Q: What does ωB97X-D3(BJ) give for gaseous AlCpMe2⁺ (doublet, cation of: (cyclopentadienyl)dimethylaluminium)?
A: The Al Hirshfeld charge is 0.54 e, the Hirshfeld charge on the Cp ligand is 0.29 e, the minimum Hirshfeld partial charge on any one CH3 ligand is -0.03 e, the most positive sum of stockholder (Hirshfeld) atomic charges over one methyl ligand is 0.20 e, the net Hirshfeld spin population at the Al site is 0.08 and the integrated spin density on the cyclopentadienyl moiety (Hirshfeld partitioning) is 0.12.

Task: estimate the ωB97M-V//ωB97X-D3(BJ) result for H atom loss from gaseous CHFI2 to form CFI2 (remark: not checked against measurements).
Answer: BDE(0 K) 4.03 eV

Q: What does optB88-vdW//rev-vdW-DF2 give for adsorbed Al(Me-amd)I2 on IrAl(110) with Al/Ir termination (Me-amd: N,N'-dimethylacetamidinate) (remark: the same calculation in rev-vdW-DF2 missed its lab check on binding energies; an adsorbate has partly split; some starts fell apart, so it may be short-lived)?
A: The harmonic ΔG_ads at 200 °C, 10 Pa is -0.86 eV, the harmonic ΔG_ads at 300 °C, 10 Pa is -0.51 eV and the harmonic ΔG_ads at 400 °C, 10 Pa is -0.16 eV.

Q: What does DFT (PBEsol) give for a 5-atom Mo cluster on TiN(111), with a full layer of O in the places of the next N, and H on one O in three (minimum-energy configuration found, non-reacted with the surface) (remark: the same calculation in r2SCAN+rVV10 missed its lab check; rests on an intact structure that is metastable against reacting with the surface; an idealized termination)?
A: The average adatom–adatom binding energy per atom of the cluster, isolated-adatom reference (positive = attractive) is 1.69 eV, the adatom detachment energy (one atom, final state an isolated adatom) is 3.14 eV, the energy per atom relative to the bulk metal is 2.86 eV, the Eb/n relative to isolated gas-phase atoms (positive = bound) is 4.26 eV and the dissociation energy into adsorbed 3-atom and 2-atom clusters is 4.07 eV.

Task: estimate the HSE06 ΔSCF on r2SCAN geometries result for N replacing O in IGZO (space group No. 10) (Ga and Zn ordered in rows, charge -1, on the O site with 2 Ga at 1.90 Å and 2 Zn at 1.99 to 2.34 Å, atom: Ga with 1 N at 1.87 Å and 4 O at 1.90 to 2.34 Å, 1.9 Å from the defect) (remark: such values missed their lab check, which had only other elements).
Answer: Ga 2p binding energy shift with respect to the pristine bulk -0.86 eV

Task: estimate the DFT (r2SCAN) result for C (space group Fd-3m) (under a constant hydrostatic tension of 2 GPa, in tension along [100], other stresses relaxed, stress and strain counted from the hydrostatic state).
Answer: ΔH at tensile strain ε = 1% 1.9 meV atom⁻¹, ΔH at tensile strain ε = 2.5% 11.6 meV atom⁻¹, ΔH at tensile strain ε = 5% 46.0 meV atom⁻¹, ΔH at tensile strain ε = 7.5% 101.6 meV atom⁻¹, ΔH at tensile strain ε = 10% 177.2 meV atom⁻¹ and ΔH at tensile strain ε = 12.5% 271.2 meV atom⁻¹

Task: estimate the DFT-LDA result for wurtzite GaN with Sr on 25% of the cation sites and Sn on 25% of the cation sites (stress-free, one quasi-random Ga24Sr12Sn12N48 cell) (remark: the same calculation in HSE06 missed its lab check; a structure has almost no gap, so the k-mesh may be too coarse).
Answer: calculated band gap (counting any defect levels) 0.01 eV

Q: What does ωB97M-V//ωB97X-D3(BJ) give for the reaction La(NH2)2⁺(g) → La(NH2)⁺(g) + NH2(g) (remark: not checked against measurements)?
A: The energy of dissociation at 0 K is 4.30 eV.

Task: estimate the rev-vdW-DF2 result for V6O13 (space group C2/m) (remark: open d shells are described poorly without a U).
Answer: nearest-neighbor O-O distance 2.454 Å, d_min(O-V) 1.644 Å and nearest-neighbor V-V distance 3.020 Å

Task: estimate the ωB97M-V/SMD//B3LYP-D4 with no outer waters result for the aqueous conversion of [MoOCl2(H2O)3] (distorted octahedral, singlet) to [MoCl2(OH)2(H2O)2] (octahedral, triplet) (atom balance closed with H2O(liq)) (remark: not checked against measurements).
Answer: ΔG⦵ at 25 °C 4.7 kJ mol⁻¹

Q: What does LAK ΔSCF on r2SCAN geometries give for an O atom (neighbours Ga at 1.95 Å (which has 4 O), Zn at 2.09 Å (4 O), In at 2.13 Å (5 O), In at 2.28 Å (6 O); 2.47 Å from the defect) at an O vacancy (charge +2; the missing O was bonded to 3 In; nearest metals In at 2.2 Å, In at 2.9 Å, In at 3.0 Å, Zn at 3.1 Å and Ga at 3.6 Å) in amorphous In-Ga-Zn oxide (In:Ga:Zn = 2:1:2) (remark: not checked against measurements; a learned potential made the glass; without the cell's charged background, about 0.2 eV higher per unit of positive charge)?
A: The ΔEB(O 1s) with respect to the pristine-film O average is 0.63 eV.

Q: What does hybrid DFT (HSE06) give for Zn migration by the vacancy mechanism in bixbyite In2O3 (space group Ia-3) (path: the lowest for long-range travel, on In's site, paired with a vacancy of In, charge -4) (remark: the pair may not be bound; not checked against measurements)?
A: The activation barrier for hopping is 1.98 eV.